Computed values

DFT-r2SCAN predicts that FePd5Te (P4/mmm) has a states at the Fermi level per eV per atom of its element (Fe 3d) of 1.17, a states at the Fermi level per eV per atom of its element (Pd 4d) of 0.32, a states at the Fermi level per eV per atom of its element (Te 5s) of 0.073 and a states at the Fermi level per eV per atom of its element (Te 5p) of 0.51.
DFT-r2SCAN gives Pb2HgF6 (Immm) a nearest neighbours (Hg–F) of 2.39 Å and a nearest neighbours (Pb–F) of 2.49 Å.
r2SCAN+rVV10 shifted to the HSE06 gap predicts that PaHo3Rb3S8 (R-3m, #166) (remark: 4f levels left out) has a theoretical onset above band gap of 0.22 eV, an onset of direct absorption at 10 per μm of 4.66 eV, a direct absorption at 589 nm of 1.4 per μm and an efficiency of an ideal solar cell 0.5 μm thick by direct absorption of 14.4 %.
r2SCAN+rVV10 predicts that TaCaRbS4 (P21/m, #11) has a field gradient Vzz (Rb) of -2.25 ×10²¹ V/m², a field gradient's asymmetry (Rb) of 0.50, a quadrupole coupling size (Rb) of 7.26 MHz, a highest NQR line (Rb) of 3.78 MHz, a field gradient Vzz (Ca) of 1.97 ×10²¹ V/m² and a field gradient's asymmetry (Ca) of 0.44.
DFT-r2SCAN gives Rh2Y2O7 (Fd-3m, #227) a colour CIELAB (L*) of 52, a colour CIELAB (a*) of -1, a colour CIELAB (b*) of -10 and a colour CIELAB (C*) of 10.
r2SCAN+rVV10 predicts that C2H3K2O5P (P21/c, #14) has a field gradient Vzz (P) of 4.08 ×10²¹ V/m² and a field gradient's asymmetry (P) of 0.82.
r2SCAN+rVV10 predicts that Bi2Sr6PSe (P21/c, #14) has a net magnetic moment of 0.10 μB/atom.
r2SCAN+U predicts that RaFeTeO6 (P312) has a net magnetic moment of 0.44 μB/atom.
r2SCAN+rVV10 predicts that the 237Np Mössbauer spectrum of NpTl5S4 (C2/m, #12) has an isomer shift against NpAl2 (Np) of 17 mm/s.
DFT-r2SCAN predicts that Al4IrLa (Cmcm, #63) has a theoretical band gap with spin-orbit coupling of 0.00 eV.
DFT-r2SCAN predicts that Zn2Ni2La3 (C2/m, #12) has a resistivity times mean free path along worst axis of 21.6 ×10⁻¹⁶ Ω m².
DFT-r2SCAN gives Os2CeB2 (Fddd, #70) a states at the Fermi level of 0.89 per eV per atom.
r2SCAN+U predicts that Ba2YCr3O8 (P4/mmm) has an electrons per atom (filled shells, Ba 5p) of 5.8, a band centre from the Fermi level (filled shells, Ba 5p) of -11.55 eV, an electrons per atom (filled shells, Y 4d) of 1.2, a band centre from the Fermi level (filled shells, Y 4d) of -4.82 eV, an electrons per atom (filled shells, Cr 3d) of 4.1 and a band centre from the Fermi level (filled shells, Cr 3d) of -3.16 eV.
r2SCAN+rVV10 shifted to the HSE06 gap gives ZnMg5Cl12 (C2/m, #12) an onset of direct absorption at 1 per μm of 6.57 eV, a theoretical onset above band gap of 0.06 eV, an onset of direct absorption at 10 per μm of 6.94 eV, a direct absorption at 589 nm of 0.00 per μm and an efficiency of an ideal solar cell 0.5 μm thick by direct absorption of 0.0 %.
r2SCAN+rVV10 predicts that C22H28Cd3N2O14P2 (P-1, #2) has an electron density of states mass of 9.6 m_e, an effective density of conduction states at 300 K of 7.5e+20 per cm³, a distance to the next conduction band of 0.98 eV, a hole mass of 11 m_e, a hole density of states mass of 10 m_e and an effective density of valence states at 300 K of 8.4e+20 per cm³.
DFT-r2SCAN gives ScZr2Pd3 (P4/mmm) a quadrupole coupling size (Zr) of 1.42 MHz and a highest NQR line (Zr) of 0.426 MHz.
DFT-r2SCAN predicts that Ta2Al3 (C2/m) has an interband ε2 (0.5 eV) of 26, an interband ε2 (0.75 eV) of 27, an interband ε2 (1 eV) of 27, an interband ε2 (1.25 eV) of 29, an interband ε2 (1.5 eV) of 29 and an interband ε2 (2 eV) of 22.
DFT-r2SCAN predicts that BaCoIn6 (P4/mmm) has a field gradient Vzz (Ba) of 3.22 ×10²¹ V/m², a field gradient's asymmetry (Ba) of 0.00, a quadrupole coupling size (Ba) of 18.4 MHz, a highest NQR line (Ba) of 9.18 MHz, a field gradient Vzz (Co) of 6.43 ×10²¹ V/m² and a field gradient's asymmetry (Co) of 0.00.
DFT-r2SCAN predicts that Al6Ag2Sr7F34 (C2/m, #12) has an energy above hull of 2 meV/atom, a cohesive energy of 5.25 eV/atom and a density of 4.32 g/cm³.
DFT-r2SCAN gives Mg3MnS4 (P2/c) an electrons per atom (filled shells, Mn 3d) of 5.3, a band centre from the valence band top (filled shells, Mn 3d) of -2.53 eV, an electrons per atom (filled shells, S 3p) of 5.4 and a band centre from the valence band top (filled shells, S 3p) of -2.79 eV.
DFT-r2SCAN predicts that Pt5Pd2Fe (I4/mmm, #139) has a colour CIELAB (L*) of 88, a colour CIELAB (a*) of 1, a colour CIELAB (b*) of 1 and a colour CIELAB (C*) of 1.
DFT-r2SCAN predicts that IrRhLaAs2 (P4/nmm, #129) has a states at the Fermi level per eV per atom of its element (La 5d) of 0.59, a states at the Fermi level per eV per atom of its element (La 4f) of 0.11, a states at the Fermi level per eV per atom of its element (Rh 4d) of 0.76, a states at the Fermi level per eV per atom of its element (Ir 5d) of 0.38, a states at the Fermi level per eV per atom of its element (As 4s) of 0.045 and a states at the Fermi level per eV per atom of its element (As 4p) of 0.31.
r2SCAN+rVV10 gives Mn3PtS8 (R-3m) a formation energy of -0.69 eV/atom.
DFT-HSE06 predicts that Zr2CuSb3 (P-4m2) has a theoretical band gap with spin-orbit coupling of 0.00 eV.